{"compound": "RuSi", "space_group": "Pm-3m", "system": "La on Si's site", "method": "optB86b-vdW on r²SCAN geometries", "remark": "not checked against measurements", "defect formation energy of dissolved La, chemical potentials fixed by bulk La and bulk Si [eV]": 2.80}
{"compound": "tetragonal RuO₂ (ruthenium oxide)", "space_group": "P4₂/mnm", "system": "He bound to the O vacancy, He next to 3 Ru and 1 O, including the vacancy's formation, He taken from He gas, removed O referred to the pure element", "method": "r²SCAN", "remark": "not checked against measurements; run without spin, though r2SCAN would give the crystal moments; it has a very soft mode at the vacancy, so its vibrations are rough", "zero-point-corrected energy of solution ΔE_sol [eV]": 4.72}
{"compound": "cubic Mo3Al", "space_group": "Pm-3n, cubic", "system": "Bi-on-Al substitution", "method": "optB86b-vdW on r²SCAN geometries", "remark": "not checked against measurements", "defect formation energy of dissolved Bi, chemical potentials fixed by bulk Bi and bulk Al [eV]": 2.82}
{"compound": "Mo3Si", "space_group": "Pm-3n", "system": "Ni on Mo's site", "method": "RPBE on r²SCAN geometries", "remark": "not checked against measurements", "defect formation energy of dissolved Ni, chemical potentials fixed by bulk Ni and bulk Mo [eV]": 1.15}
{"compound": "an extra Ru atom in amorphous W2N", "system": "relaxed from the largest voids, mean over sites", "method": "r²SCAN", "remark": "not checked against measurements; a learned potential made the glass; an estimate, as the glass settled further at some sites", "solution energy relative to bulk Ru [eV]": 0.39}
{"compound": "cubic ZrC (zirconium carbide)", "space_group": "Fm3̄m", "system": "Ti incorporated on the Zr sublattice (Ti_Zr), rich limits set by the pure elements or spontaneous vacancies, ignoring other compounds", "method": "optB86b-vdW on r²SCAN geometries", "remark": "not checked against measurements", "Ti impurity formation energy in the Zr-rich limit, referenced to bulk Ti [eV]": -0.20, "Ti impurity formation energy in the C-rich limit, referenced to bulk Ti [eV]": -1.39}
{"compound": "Ta5N6", "space_group": "P63/mcm", "system": "interstitial O, most stable site, O taken from O2 gas", "method": "RPBE on rescaled r²SCAN geometries", "remark": "not checked against measurements; the real crystal is probably full of vacancies, unlike this ideal one", "solution energy without ZPE correction [eV]": 1.15, "dissolution energy with r2SCAN zero-point correction [eV]": 1.21}
{"compound": "TiSi2", "space_group": "Cmcm", "system": "Hf on Si's site, the lowest of the inequivalent sites, rich limits set by the pure elements or spontaneous vacancies, ignoring other compounds", "method": "PBEsol on r²SCAN geometries", "remark": "not checked against measurements", "Hf impurity formation energy in the Ti-rich limit, referenced to bulk Hf [eV]": 0.17, "Hf impurity formation energy in the Si-rich limit, referenced to bulk Hf [eV]": 1.18}
{"compound": "an extra Sb atom in amorphous Cu50Zr50", "system": "relaxed from the largest voids, mean over sites", "method": "PBEsol on r²SCAN geometries", "remark": "not checked against measurements; a learned potential made the glass", "solution energy relative to bulk Sb [eV]": -0.69}
{"compound": "tetragonal intermetallic NbAl₃", "space_group": "I4/mmm", "system": "Cu incorporated on the Al sublattice (Cu_Al), the lowest of the inequivalent sites, rich limits set by the pure elements or spontaneous vacancies, ignoring other compounds", "method": "r²SCAN", "remark": "not checked against measurements", "Cu impurity formation energy in the Nb-rich limit, referenced to bulk Cu [eV]": 0.07, "Cu impurity formation energy in the Al-rich limit, referenced to bulk Cu [eV]": 0.72}
{"compound": "cubic HfN (hafnium nitride)", "space_group": "Fm3̄m", "system": "Rh incorporated on the N sublattice (Rh_N)", "method": "r²SCAN", "remark": "not checked against measurements", "Rh impurity formation energy, referenced to bulk Rh and N₂ [eV]": 6.13}
{"compound": "cubic TiC (titanium carbide)", "space_group": "Fm3̄m", "system": "Ca incorporated on the Ti sublattice (Ca_Ti)", "method": "RPBE on r²SCAN geometries", "remark": "not checked against measurements", "defect formation energy of dissolved Ca, chemical potentials fixed by bulk Ca and bulk Ti [eV]": 5.50}